First-principles data

DFT-r2SCAN predicts that a hydroxyl's O at interstitial H (charge -1; with two electrons trapped on metals) in amorphous InGaZnO4 of low density (4.75 g/cm³) (remark: such values missed their lab check; a learned potential made the glass; some sites may ionize in a larger cell; some sites include a lasting rearrangement of the glass; most sites are probably less stable than at charge +1) has a size of the quadrupole coupling C_Q of ¹⁷O (mean over the 5 sites where it's bonded to 1 In, 1 Ga and 1 Zn) of 6.46 MHz, an absolute value of C_Q(¹⁷O), averaged over the 6 sites with 1 In + 1 Zn coordination of 6.15 MHz and an absolute value of C_Q(¹⁷O), averaged over the 3 sites with 1 In + 2 Zn coordination of 6.36 MHz.